DFT results

Zn2Al2Sn (I4/mmm) by r²SCAN -> electrons per atom (filled shells, Sn 5p) 2.7, band centre from the Fermi level (filled shells, Sn 5p) -3.21 eV
IrAsTe4 (P2/m) by r2SCAN+rVV10 -> electrons per atom (filled shells, Te 5s) 1.9, band centre from the Fermi level (filled shells, Te 5s) -11.60 eV, electrons per atom (filled shells, Te 5p) 4.0, band centre from the Fermi level (filled shells, Te 5p) -3.43 eV
MnCo5Ge3 (P6_3/mcm) by r²SCAN -> electrons per atom (filled shells, Ge 4p) 3.1, band centre from the Fermi level (filled shells, Ge 4p) -4.57 eV
C15 NbCo2 (Fd-3m) by r²SCAN -> electrons per atom (filled shells, Nb 4d) 4.4, band centre from the Fermi level (filled shells, Nb 4d) -2.31 eV, electrons per atom (filled shells, Co 3d) 7.7, band centre from the Fermi level (filled shells, Co 3d) -2.66 eV
LiAc3V2O9 (C2) by r2SCAN+U -> electrons per atom (filled shells, Ac 6d) 1.0, band centre from the valence band top (filled shells, Ac 6d) -4.22 eV, electrons per atom (filled shells, Ac 5f) 0.4, band centre from the valence band top (filled shells, Ac 5f) -3.67 eV, electrons per atom (filled shells, V 3d) 2.9, band centre from the valence band top (filled shells, V 3d) -3.83 eV
LaPdZn6 (P4/mmm) by r²SCAN -> electrons per atom (filled shells, Zn 3d) 10, band centre from the Fermi level (filled shells, Zn 3d) -7.33 eV
Ti2PdPtGe2 (Pm) by r²SCAN -> electrons per atom (filled shells, Ge 4s) 1.5, band centre from the valence band top (filled shells, Ge 4s) -8.71 eV, electrons per atom (filled shells, Ge 4p) 3.2, band centre from the valence band top (filled shells, Ge 4p) -2.86 eV
La5Ru3Ge2 (I2_13) by r²SCAN -> electrons per atom (filled shells, La 5d) 2.2, band centre from the Fermi level (filled shells, La 5d) -2.13 eV, electrons per atom (filled shells, La 4f) 0.2, band centre from the Fermi level (filled shells, La 4f) -1.60 eV, electrons per atom (filled shells, Ru 4d) 7.4, band centre from the Fermi level (filled shells, Ru 4d) -2.16 eV
Li2TiOsO6 (R3) by r²SCAN -> electrons per atom (filled shells, Ti 3d) 2.0, band centre from the Fermi level (filled shells, Ti 3d) -4.57 eV, electrons per atom (filled shells, Os 5d) 5.0, band centre from the Fermi level (filled shells, Os 5d) -5.57 eV, electrons per atom (filled shells, O 2p) 4.9, band centre from the Fermi level (filled shells, O 2p) -4.01 eV
BS (R3m) by r2SCAN+rVV10 -> electrons per atom (filled shells, B 2p) 2.4, electrons per atom (filled shells, S 3p) 4.1, band centre from the valence band top (filled shells, S 3p) -4.81 eV
Zn3Ga2Al2 (P-1) by r²SCAN -> electrons per atom (filled shells, Al 3p) 2.5, band centre from the Fermi level (filled shells, Al 3p) -4.15 eV
Cs2AgAl3F12 (R-3m) by r²SCAN -> electrons per atom (filled shells, Cs 5p) 5.9, band centre from the valence band top (filled shells, Cs 5p) -6.76 eV, electrons per atom (filled shells, Ag 4d) 10, band centre from the valence band top (filled shells, Ag 4d) -0.53 eV, electrons per atom (filled shells, Al 3p) 0.5, band centre from the valence band top (filled shells, Al 3p) -6.23 eV
AlPO4 (Cmcm) by r²SCAN -> electrons per atom (filled shells, Al 3p) 0.7, band centre from the valence band top (filled shells, Al 3p) -5.40 eV, electrons per atom (filled shells, P 3p) 1.1, band centre from the valence band top (filled shells, P 3p) -5.70 eV, electrons per atom (filled shells, O 2p) 5.1, band centre from the valence band top (filled shells, O 2p) -3.31 eV
C14H11Cl3N4O2 (P-1) by r2SCAN+rVV10 -> electrons per atom (filled shells, C 2p) 2.6, band centre from the valence band top (filled shells, C 2p) -5.52 eV, electrons per atom (filled shells, H 1s) 0.7, band centre from the valence band top (filled shells, H 1s) -5.55 eV, electrons per atom (filled shells, O 2p) 4.7, band centre from the valence band top (filled shells, O 2p) -3.27 eV
Pb3Ga3Ge2SbO14 (P321) by r²SCAN -> electrons per atom (filled shells, Ga 4p) 0.8, band centre from the valence band top (filled shells, Ga 4p) -3.96 eV, electrons per atom (filled shells, Ge 4s) 0.6, band centre from the valence band top (filled shells, Ge 4s) -7.17 eV, electrons per atom (filled shells, Ge 4p) 1.0, band centre from the valence band top (filled shells, Ge 4p) -4.23 eV
NaRaY(BO3)2 (R-3) by r²SCAN -> electrons per atom (filled shells, Y 4d) 1.2, band centre from the valence band top (filled shells, Y 4d) -3.26 eV, electrons per atom (filled shells, B 2p) 1.1, band centre from the valence band top (filled shells, B 2p) -4.13 eV, electrons per atom (filled shells, O 2p) 5.0, band centre from the valence band top (filled shells, O 2p) -2.50 eV
Yb2SiO4(CO3) (P-1) by r²SCAN -> electrons per atom (filled shells, C 2p) 1.4, band centre from the valence band top (filled shells, C 2p) -6.28 eV, electrons per atom (filled shells, O 2p) 4.9, band centre from the valence band top (filled shells, O 2p) -2.92 eV
Mn2Hg5 (P4/mbm) by r²SCAN -> electrons per atom (filled shells, Mn 3d) 5.6, band centre from the Fermi level (filled shells, Mn 3d) -3.77 eV, electrons per atom (filled shells, Hg 5d) 9.9, band centre from the Fermi level (filled shells, Hg 5d) -7.83 eV
MgAgAs-type ErNiSb by r²SCAN -> electrons per atom (filled shells, Er 5d) 2.3, band centre from the valence band top (filled shells, Er 5d) -2.76 eV, electrons per atom (filled shells, Ni 3d) 8.9, band centre from the valence band top (filled shells, Ni 3d) -1.89 eV, electrons per atom (filled shells, Sb 5s) 1.5, band centre from the valence band top (filled shells, Sb 5s) -10.06 eV
Y2Nb2Ge2C (I4/mmm) by r²SCAN -> electrons per atom (filled shells, Ge 4p) 3.1, band centre from the Fermi level (filled shells, Ge 4p) -2.73 eV, electrons per atom (filled shells, C 2p) 3.2, band centre from the Fermi level (filled shells, C 2p) -4.02 eV
Mg2RhGe2 (P4/mbm) by r²SCAN -> electrons per atom (filled shells, Rh 4d) 8.5, band centre from the Fermi level (filled shells, Rh 4d) -2.38 eV, electrons per atom (filled shells, Ge 4s) 1.5, band centre from the Fermi level (filled shells, Ge 4s) -8.94 eV, electrons per atom (filled shells, Ge 4p) 3.5, band centre from the Fermi level (filled shells, Ge 4p) -3.22 eV
Zr2PS (R3m) by r²SCAN -> electrons per atom (filled shells, Zr 4d) 3.2, band centre from the Fermi level (filled shells, Zr 4d) -3.52 eV, electrons per atom (filled shells, P 3p) 3.7, band centre from the Fermi level (filled shells, P 3p) -4.49 eV, electrons per atom (filled shells, S 3p) 4.6, band centre from the Fermi level (filled shells, S 3p) -5.49 eV
CsAlSiO4 (Pna21) by r²SCAN -> electrons per atom (filled shells, O 2p) 5.2, band centre from the valence band top (filled shells, O 2p) -2.25 eV
C12H8O10P2W2 (P-1) by r2SCAN+rVV10 -> electrons per atom (filled shells, W 5d) 5.2, band centre from the valence band top (filled shells, W 5d) -2.17 eV, electrons per atom (filled shells, H 1s) 0.7, band centre from the valence band top (filled shells, H 1s) -5.65 eV, electrons per atom (filled shells, C 2p) 2.4, band centre from the valence band top (filled shells, C 2p) -5.65 eV
Ti4PdSi (P4/mcc) by r²SCAN -> electrons per atom (filled shells, Ti 3d) 2.9, band centre from the Fermi level (filled shells, Ti 3d) -1.31 eV, electrons per atom (filled shells, Pd 4d) 9.2, band centre from the Fermi level (filled shells, Pd 4d) -4.19 eV, electrons per atom (filled shells, Si 3p) 3.2, band centre from the Fermi level (filled shells, Si 3p) -3.39 eV
YPt4Ga2 (P4_2/mnm) by r²SCAN -> electrons per atom (filled shells, Ga 4p) 2.3, band centre from the Fermi level (filled shells, Ga 4p) -4.16 eV
HfIrPdIn (F-43m) by r²SCAN -> electrons per atom (filled shells, Hf 5d) 2.9, band centre from the Fermi level (filled shells, Hf 5d) -3.30 eV, electrons per atom (filled shells, Ir 5d) 8.1, band centre from the Fermi level (filled shells, Ir 5d) -2.98 eV, electrons per atom (filled shells, Pd 4d) 9.3, band centre from the Fermi level (filled shells, Pd 4d) -3.80 eV
Ca(N3)2·2H2O (P2_1/c) by r2SCAN+rVV10 -> electrons per atom (filled shells, O 2p) 5.1, band centre from the valence band top (filled shells, O 2p) -4.83 eV, electrons per atom (filled shells, N 2p) 3.3, band centre from the valence band top (filled shells, N 2p) -4.31 eV, electrons per atom (filled shells, H 1s) 0.4, band centre from the valence band top (filled shells, H 1s) -8.01 eV
Ba3Ta2O8 (R-3m) by r²SCAN -> electrons per atom (filled shells, Ba 5p) 6.0, band centre from the valence band top (filled shells, Ba 5p) -10.00 eV, electrons per atom (filled shells, Ta 5d) 2.6, band centre from the valence band top (filled shells, Ta 5d) -2.31 eV, electrons per atom (filled shells, O 2p) 5.0, band centre from the valence band top (filled shells, O 2p) -1.29 eV
MgPd2Zn10 (Fmmm) by r²SCAN -> electrons per atom (filled shells, Pd 4d) 9.6, band centre from the Fermi level (filled shells, Pd 4d) -3.47 eV, electrons per atom (filled shells, Zn 3d) 10, band centre from the Fermi level (filled shells, Zn 3d) -7.71 eV
C24H34Cl4N2O4Ti (P-1) by r2SCAN+rVV10 -> electrons per atom (filled shells, C 2p) 2.8, band centre from the valence band top (filled shells, C 2p) -4.89 eV, electrons per atom (filled shells, O 2p) 4.5, band centre from the valence band top (filled shells, O 2p) -3.85 eV, electrons per atom (filled shells, Cl 3p) 5.5, band centre from the valence band top (filled shells, Cl 3p) -1.82 eV
Co10Ge3O16 (R-3m) by r2SCAN+U -> electrons per atom (filled shells, O 2p) 5.2, band centre from the valence band top (filled shells, O 2p) -3.72 eV